DFT results

DFT-PBEsol gives MnCoSn in Cmcm a volume of 14.0 Å³ per atom.
DFT-PBEsol predicts that BePb2SnTe4 in P2/m has a volume of 28.9 Å³ per atom.